{"compound": "TaMoS2Se2", "space_group": "P3m1", "method": "optB88-vdW", "density of states at the Fermi level [states/eV per atom]": 0.492}